Relaxed structures from a DFT study of interstitial Mo at the perfect 60° dislocation in Si (Fd-3m)

They can include metastable forms and reference structures, such as a clean host or a free molecule. Learned potentials proposed many of the starting structures, and made any amorphous part.

The defect in the dipole's cell (MoSi576, charge +1), relaxed in r2SCAN:
577
Lattice="18.2425 -18.9558 -1.0481 21.6862 18.9558 0.6063 0 0 15.3992" pbc="T T T"
Si 24.118 -2.786 -0.209
Si 17.622 -2.76 -0.068
Mo 26.207 -1.766 -0.075
Si 19.82 -16.2 0.011
Si 22.106 -15.4 0.023
Si 20.045 -6.73 0.047
Si 15.472 -3.598 0.001
Si 21.976 -3.597 -0.026
Si 15.474 -15.435 0.066
Si 15.633 -13.084 0.135
Si 22.274 -13.031 0.072
Si 17.839 -12.253 0.088
Si 24.549 -12.267 0.113
Si 17.888 -9.894 0.106
Si 24.598 -9.872 0.109
Si 20.1 -9.092 0.081
Si 13.499 -6.836 0.143
Si 26.848 -6.646 0.123
Si 15.641 -5.951 0.083
Si 22.266 -5.952 0.052
Si 11.297 -3.176 0.138
Si 13.537 -9.155 0.173
Si 26.854 -9.071 0.168
Si 29.094 -5.759 0.217
Si 29.093 -3.305 0.224
Si 11.337 -9.888 0.342
Si 10.892 -0.928 0.327
Si 31.544 -2.63 0.38
Si 9.13 -6.14 0.48
Si 38.793 -0.424 0.516
Si 32.218 -0.323 0.455
Si 34.496 0.398 0.525
Si 6.915 -6.783 0.606
Si 9.144 -3.856 0.59
Si 34.94 2.731 0.731
Si 4.994 -2.744 0.757
Si 30.78 3.823 0.895
Si 33.017 6.761 0.879
Si 5.435 -0.409 0.969
Si 7.709 0.313 1.038
Si 1.143 0.413 0.975
Si 30.802 6.112 1.002
Si 28.988 0.868 1.144
Si 8.399 2.621 1.133
Si 28.599 9.867 1.14
Si 28.627 3.127 1.341
Si 10.841 3.29 1.341
Si 10.841 5.743 1.297
Si 26.441 6.817 1.336
Si 13.09 9.055 1.324
Si 26.399 9.136 1.308
Si 17.676 5.911 1.432
Si 24.292 5.95 1.399
Si 13.095 6.631 1.363
Si 19.888 6.708 1.428
Si 19.837 9.072 1.403
Si 15.346 9.858 1.38
Si 22.047 9.88 1.378
Si 22.098 12.24 1.399
Si 15.395 12.253 1.383
Si 17.668 13.018 1.419
Si 24.304 13.069 1.35
Si 24.462 15.421 1.422
Si 15.622 2.725 1.492
Si 22.308 2.733 1.525
Si 17.831 3.545 1.51
Si 24.445 3.598 1.505
Si 17.838 15.387 1.473
Si 20.121 16.188 1.48
Si 13.975 -0.456 1.669
Si 20.56 -0.4 1.704
Si 16.115 0.388 1.655
Si 22.759 0.389 1.682
Si 18.755 -15.397 1.946
Si 18.736 -3.569 1.882
Si 14.373 -2.806 1.92
Si 20.913 -2.747 1.897
Si 27.235 -0.474 1.865
Si 16.517 -16.237 1.971
Si 18.932 -13.035 2.003
Si 21.172 -12.231 1.997
Si 21.232 -9.859 2.006
Si 16.794 -9.1 2.035
Si 23.474 -9.063 2.024
Si 16.738 -6.745 2.009
Si 23.457 -6.675 1.989
Si 18.924 -5.93 1.965
Si 25.695 -5.824 2.015
Si 12.361 -3.908 2.043
Si 25.716 -3.42 1.974
Si 14.571 -12.266 2.067
Si 14.61 -9.928 2.095
Si 27.977 -9.921 2.113
Si 12.436 -6.189 2.119
Si 30.238 -6.63 2.16
Si 27.958 -2.671 2.241
Si 10.236 -9.164 2.304
Si 32.526 -5.886 2.257
Si 32.654 -3.5 2.307
Si 31.137 0.699 2.269
Si 10.23 -6.864 2.366
Si 34.996 -2.765 2.358
Si 35.499 -0.432 2.444
Si 8.126 -2.948 2.547
Si 37.768 0.381 2.458
Si 5.867 -5.962 2.552
Si 5.941 -3.636 2.652
Si 33.943 3.607 2.672
Si 10.846 -0.896 2.772
Si 31.738 2.921 2.765
Si 34.05 5.938 2.776
Si 2.189 -0.396 2.901
Si 4.477 0.407 2.937
Si 8.568 -0.666 2.958
Si 4.952 2.744 2.995
Si 29.715 6.824 2.975
Si 29.698 9.127 3.037
Si 7.298 3.467 3.06
Si 7.42 5.858 3.094
Si 27.55 6.042 3.242
Si 9.71 6.599 3.198
Si 11.968 9.895 3.232
Si 25.31 9.935 3.226
Si 12.148 2.625 3.32
Si 14.286 5.874 3.308
Si 16.521 6.69 3.345
Si 23.188 6.734 3.322
Si 16.483 9.069 3.314
Si 23.135 9.088 3.298
Si 18.722 9.858 3.327
Si 18.776 12.227 3.341
Si 25.347 12.262 3.262
Si 21.015 13.03 3.334
Si 25.566 2.777 3.419
Si 14.396 3.493 3.381
Si 21.177 3.549 3.433
Si 27.647 3.717 3.369
Si 21.008 5.912 3.356
Si 21.194 15.391 3.395
Si 23.436 16.221 3.374
Si 12.69 0.307 3.497
Si 18.991 2.747 3.456
Si 17.228 -0.422 3.617
Si 19.396 0.402 3.606
Si 23.932 -0.397 3.655
Si 26.101 0.463 3.689
Si 15.477 -3.602 3.849
Si 22.137 -3.551 3.804
Si 17.623 -2.766 3.793
Si 24.363 -2.736 3.804
Si 19.82 -16.196 3.861
Si 15.46 -15.434 3.902
Si 22.102 -15.393 3.871
Si 22.273 -13.027 3.92
Si 17.84 -12.252 3.935
Si 20.105 -9.083 3.927
Si 20.059 -6.717 3.892
Si 15.641 -5.957 3.938
Si 22.274 -5.918 3.891
Si 11.218 -2.996 3.851
Si 15.629 -13.079 3.973
Si 24.547 -12.264 3.959
Si 17.892 -9.89 3.953
Si 24.601 -9.871 3.957
Si 26.856 -9.072 4.018
Si 13.512 -6.874 4.047
Si 26.854 -6.645 3.968
Si 13.543 -9.185 4.052
Si 29.127 -5.814 4.09
Si 29.218 -3.396 4.127
Si 11.337 -9.908 4.198
Si 31.573 -2.661 4.25
Si 32.056 -0.311 4.214
Si 9.138 -6.096 4.317
Si 34.399 0.404 4.332
Si 6.924 -6.758 4.447
Si 9.135 -3.798 4.413
Si 38.805 -0.429 4.371
Si 5.017 -2.745 4.623
Si 34.918 2.729 4.564
Si 33.012 6.74 4.736
Si 1.132 0.418 4.819
Si 30.798 3.78 4.77
Si 5.535 -0.42 4.859
Si 30.798 6.078 4.864
Si 7.879 0.291 4.975
Si 8.432 2.627 4.993
Si 28.601 9.89 4.984
Si 26.426 6.855 5.129
Si 26.395 9.167 5.128
Si 10.856 3.298 5.199
Si 10.848 5.747 5.151
Si 24.297 5.94 5.236
Si 13.099 6.632 5.215
Si 13.092 9.055 5.177
Si 15.347 9.856 5.232
Si 22.047 9.882 5.229
Si 15.398 12.248 5.237
Si 24.31 13.065 5.211
Si 15.609 2.724 5.338
Si 28.715 2.976 5.326
Si 24.451 3.583 5.322
Si 17.672 5.908 5.283
Si 19.886 6.704 5.277
Si 19.837 9.071 5.252
Si 22.099 12.243 5.251
Si 17.67 13.014 5.27
Si 17.843 15.38 5.325
Si 24.476 15.42 5.285
Si 20.122 16.185 5.329
Si 22.302 2.749 5.371
Si 17.825 3.54 5.359
Si 13.843 -0.501 5.489
Si 20.551 -0.415 5.542
Si 16.012 0.377 5.486
Si 22.714 0.407 5.516
Si 18.765 -3.571 5.721
Si 20.952 -2.761 5.701
Si 27.254 -0.333 5.68
Si 16.502 -16.234 5.813
Si 18.746 -15.403 5.795
Si 21.165 -12.241 5.847
Si 23.423 -6.704 5.833
Si 18.934 -5.93 5.812
Si 12.284 -3.739 5.806
Si 25.55 -3.511 5.779
Si 14.37 -2.81 5.757
Si 18.924 -13.042 5.852
Si 14.592 -12.277 5.922
Si 21.22 -9.872 5.855
Si 16.802 -9.096 5.885
Si 23.459 -9.084 5.872
Si 16.749 -6.741 5.858
Si 12.387 -6.064 5.935
Si 25.66 -5.892 5.87
Si 27.807 -2.654 5.896
Si 14.63 -9.951 5.954
Si 27.979 -9.92 5.965
Si 30.25 -6.651 6.029
Si 10.239 -9.146 6.144
Si 32.532 -5.883 6.111
Si 10.221 -6.844 6.205
Si 32.684 -3.492 6.171
Si 35.012 -2.762 6.215
Si 31.369 0.648 6.231
Si 35.461 -0.421 6.256
Si 37.748 0.384 6.29
Si 5.884 -5.957 6.407
Si 8.187 -2.948 6.421
Si 29.091 0.877 6.407
Si 5.984 -3.628 6.515
Si 33.995 3.62 6.535
Si 31.809 2.931 6.637
Si 34.071 5.946 6.631
Si 2.169 -0.392 6.731
Si 4.438 0.418 6.747
Si 4.95 2.75 6.837
Si 29.706 6.847 6.815
Si 8.768 -0.724 6.915
Si 7.298 3.481 6.9
Si 7.419 5.867 6.939
Si 29.7 9.146 6.877
Si 9.709 6.603 7.048
Si 27.572 3.89 7.131
Si 27.501 6.172 7.058
Si 23.142 9.088 7.144
Si 11.975 9.882 7.096
Si 25.327 9.912 7.085
Si 25.364 12.249 7.117
Si 12.15 2.593 7.178
Si 25.558 2.789 7.249
Si 14.392 3.482 7.235
Si 14.283 5.866 7.161
Si 21.012 5.917 7.206
Si 16.517 6.685 7.196
Si 23.197 6.734 7.162
Si 16.481 9.065 7.165
Si 18.718 9.856 7.177
Si 18.773 12.224 7.193
Si 21.011 13.028 7.184
Si 21.186 15.388 7.245
Si 23.422 16.226 7.217
Si 18.992 2.748 7.302
Si 21.177 3.557 7.281
Si 17.216 -0.419 7.433
Si 12.753 0.28 7.418
Si 19.391 0.4 7.435
Si 23.822 -0.407 7.481
Si 25.961 0.437 7.495
Si 17.621 -2.762 7.621
Si 19.819 -16.2 7.71
Si 22.105 -15.402 7.722
Si 20.051 -6.723 7.745
Si 22.263 -5.926 7.743
Si 15.471 -3.598 7.696
Si 22.104 -3.56 7.652
Si 24.315 -2.743 7.656
Si 15.476 -15.434 7.765
Si 15.634 -13.083 7.834
Si 22.273 -13.033 7.771
Si 17.841 -12.252 7.787
Si 24.548 -12.271 7.811
Si 17.891 -9.892 7.804
Si 24.596 -9.876 7.808
Si 20.102 -9.087 7.779
Si 13.5 -6.834 7.841
Si 26.846 -6.652 7.821
Si 15.642 -5.951 7.78
Si 11.294 -3.177 7.838
Si 13.54 -9.152 7.871
Si 26.853 -9.078 7.869
Si 29.1 -5.765 7.909
Si 29.094 -3.308 7.885
Si 11.34 -9.883 8.041
Si 10.892 -0.928 8.025
Si 31.543 -2.639 8.074
Si 9.129 -6.14 8.179
Si 38.794 -0.424 8.217
Si 32.228 -0.328 8.154
Si 34.501 0.395 8.223
Si 6.914 -6.783 8.304
Si 9.142 -3.856 8.289
Si 34.943 2.73 8.43
Si 4.994 -2.744 8.457
Si 30.79 3.839 8.594
Si 33.023 6.767 8.578
Si 5.435 -0.409 8.669
Si 7.709 0.312 8.737
Si 1.144 0.412 8.675
Si 30.808 6.124 8.701
Si 8.399 2.62 8.832
Si 28.597 9.868 8.839
Si 29.04 0.91 8.852
Si 28.635 3.159 9.036
Si 10.842 3.287 9.04
Si 10.842 5.739 8.997
Si 26.437 6.819 9.033
Si 13.095 9.044 9.034
Si 26.398 9.137 9.007
Si 24.305 13.07 9.049
Si 17.675 5.913 9.131
Si 24.291 5.945 9.087
Si 13.097 6.623 9.068
Si 19.885 6.713 9.122
Si 19.836 9.076 9.1
Si 15.348 9.854 9.085
Si 22.047 9.882 9.074
Si 15.399 12.248 9.09
Si 22.098 12.241 9.098
Si 17.672 13.016 9.123
Si 24.462 15.421 9.122
Si 15.62 2.725 9.191
Si 22.302 2.752 9.219
Si 17.828 3.547 9.206
Si 24.45 3.595 9.157
Si 17.849 15.384 9.184
Si 20.128 16.187 9.186
Si 13.973 -0.456 9.367
Si 20.527 -0.412 9.405
Si 27.172 -0.294 9.445
Si 16.111 0.389 9.351
Si 22.701 0.408 9.383
Si 20.921 -2.761 9.545
Si 18.753 -15.4 9.646
Si 18.741 -3.57 9.562
Si 25.533 -3.5 9.612
Si 14.372 -2.806 9.614
Si 16.516 -16.239 9.671
Si 18.927 -13.04 9.702
Si 21.166 -12.239 9.696
Si 21.22 -9.871 9.704
Si 16.795 -9.1 9.734
Si 23.458 -9.082 9.721
Si 16.737 -6.746 9.707
Si 23.421 -6.702 9.681
Si 18.922 -5.93 9.66
Si 25.656 -5.886 9.719
Si 12.36 -3.908 9.741
Si 27.77 -2.604 9.739
Si 14.573 -12.264 9.766
Si 14.611 -9.927 9.794
Si 27.977 -9.929 9.811
Si 12.437 -6.189 9.818
Si 30.23 -6.622 9.858
Si 10.237 -9.163 10.003
Si 32.521 -5.884 9.959
Si 32.639 -3.497 10.006
Si 31.162 0.706 9.972
Si 10.231 -6.863 10.065
Si 34.989 -2.764 10.061
Si 35.498 -0.433 10.145
Si 8.127 -2.948 10.248
Si 37.767 0.38 10.159
Si 5.867 -5.961 10.252
Si 5.941 -3.636 10.352
Si 33.95 3.611 10.37
Si 10.847 -0.895 10.471
Si 31.746 2.931 10.462
Si 34.053 5.941 10.475
Si 2.189 -0.396 10.601
Si 4.477 0.406 10.637
Si 8.569 -0.666 10.658
Si 4.951 2.743 10.695
Si 29.715 6.828 10.674
Si 29.698 9.13 10.736
Si 7.298 3.465 10.76
Si 7.42 5.856 10.793
Si 27.549 6.048 10.939
Si 9.71 6.594 10.897
Si 11.965 9.898 10.933
Si 25.31 9.938 10.925
Si 12.149 2.624 11.02
Si 14.288 5.871 11.012
Si 16.522 6.688 11.046
Si 23.185 6.739 11.009
Si 16.485 9.068 11.017
Si 23.135 9.091 10.993
Si 18.723 9.857 11.029
Si 18.778 12.226 11.045
Si 25.347 12.264 10.961
Si 21.017 13.029 11.035
Si 25.542 2.816 11.099
Si 14.397 3.49 11.084
Si 21.169 3.57 11.121
Si 27.64 3.723 11.064
Si 21.002 5.926 11.052
Si 21.198 15.39 11.099
Si 23.439 16.221 11.077
Si 12.691 0.306 11.198
Si 18.988 2.751 11.151
Si 17.215 -0.422 11.318
Si 23.896 -0.39 11.317
Si 19.378 0.403 11.304
Si 26.047 0.509 11.334
Si 15.477 -3.602 11.542
Si 22.081 -3.559 11.485
Si 17.623 -2.765 11.477
Si 24.279 -2.735 11.466
Si 19.818 -16.197 11.561
Si 15.459 -15.435 11.602
Si 22.101 -15.395 11.571
Si 22.27 -13.03 11.62
Si 17.837 -12.254 11.635
Si 20.1 -9.088 11.627
Si 20.049 -6.722 11.591
Si 15.641 -5.957 11.636
Si 22.262 -5.925 11.591
Si 11.221 -2.996 11.55
Si 15.627 -13.08 11.673
Si 24.544 -12.268 11.659
Si 17.888 -9.893 11.653
Si 24.593 -9.877 11.655
Si 26.851 -9.086 11.712
Si 13.512 -6.874 11.746
Si 26.841 -6.667 11.665
Si 29.073 -3.317 11.728
Si 13.543 -9.184 11.751
Si 29.087 -5.774 11.76
Si 11.337 -9.907 11.897
Si 31.509 -2.643 11.92
Si 32.054 -0.307 11.915
Si 9.14 -6.095 12.017
Si 34.398 0.405 12.033
Si 6.926 -6.755 12.146
Si 9.138 -3.797 12.113
Si 38.803 -0.43 12.072
Si 5.019 -2.745 12.324
Si 34.916 2.731 12.264
Si 33.013 6.741 12.436
Si 1.131 0.417 12.52
Si 30.797 3.781 12.468
Si 5.536 -0.42 12.559
Si 30.798 6.079 12.563
Si 7.88 0.292 12.675
Si 8.432 2.627 12.694
Si 28.602 9.892 12.684
Si 26.427 6.861 12.828
Si 26.396 9.172 12.828
Si 10.857 3.298 12.899
Si 10.848 5.747 12.852
Si 24.29 5.967 12.933
Si 13.099 6.635 12.915
Si 13.09 9.061 12.878
Si 15.346 9.858 12.933
Si 22.049 9.88 12.928
Si 15.394 12.251 12.937
Si 24.312 13.065 12.912
Si 15.611 2.723 13.04
Si 28.714 2.971 13.014
Si 24.429 3.618 13.002
Si 17.674 5.907 12.984
Si 19.887 6.705 12.981
Si 19.838 9.071 12.955
Si 22.101 12.241 12.952
Si 17.668 13.014 12.971
Si 17.836 15.381 13.025
Si 24.479 15.42 12.987
Si 20.119 16.184 13.03
Si 22.287 2.771 13.054
Si 17.827 3.54 13.059
Si 13.842 -0.501 13.192
Si 20.542 -0.406 13.237
Si 27.246 -0.294 13.248
Si 16.01 0.376 13.191
Si 22.7 0.435 13.171
Si 18.739 -3.571 13.417
Si 25.464 -3.55 13.367
Si 20.917 -2.756 13.387
Si 16.5 -16.235 13.514
Si 18.744 -15.404 13.495
Si 21.163 -12.243 13.548
Si 23.421 -6.708 13.53
Si 18.931 -5.93 13.512
Si 12.289 -3.738 13.506
Si 14.376 -2.809 13.456
Si 18.922 -13.043 13.552
Si 14.59 -12.278 13.622
Si 21.216 -9.875 13.555
Si 16.801 -9.098 13.585
Si 23.455 -9.089 13.572
Si 16.746 -6.742 13.559
Si 12.389 -6.063 13.635
Si 25.66 -5.908 13.564
Si 27.738 -2.641 13.582
Si 14.628 -9.951 13.654
Si 27.977 -9.917 13.663
Si 30.23 -6.612 13.713
Si 10.242 -9.144 13.844
Si 32.52 -5.873 13.804
Si 10.223 -6.842 13.905
Si 32.64 -3.482 13.851
Si 34.987 -2.759 13.904
Si 31.36 0.65 13.929
Si 35.455 -0.42 13.957
Si 37.744 0.383 13.991
Si 5.885 -5.957 14.108
Si 8.189 -2.948 14.121
Si 29.072 0.869 14.096
Si 5.986 -3.627 14.216
Si 33.991 3.62 14.234
Si 31.804 2.931 14.336
Si 34.069 5.946 14.331
Si 2.17 -0.392 14.431
Si 4.438 0.419 14.447
Si 4.951 2.75 14.537
Si 29.712 6.852 14.515
Si 8.769 -0.723 14.615
Si 7.298 3.482 14.6
Si 7.419 5.868 14.639
Si 29.704 9.151 14.578
Si 9.709 6.606 14.747
Si 27.6 3.9 14.831
Si 27.507 6.181 14.755
Si 23.142 9.089 14.847
Si 11.965 9.907 14.784
Si 25.328 9.912 14.787
Si 25.365 12.249 14.818
Si 12.151 2.594 14.879
Si 14.393 3.483 14.935
Si 14.283 5.867 14.86
Si 21.014 5.914 14.91
Si 16.517 6.685 14.896
Si 23.196 6.736 14.869
Si 16.482 9.065 14.864
Si 18.719 9.855 14.878
Si 18.773 12.224 14.892
Si 21.011 13.027 14.884
Si 21.186 15.387 14.944
Si 23.422 16.226 14.917
Si 25.936 0.59 15.025
Si 18.995 2.748 15.004
Si 25.538 2.901 14.956
Si 21.181 3.553 14.986
Si 17.22 -0.418 15.138
Si 23.798 -0.39 15.091
Si 12.752 0.281 15.121
Si 19.398 0.402 15.139
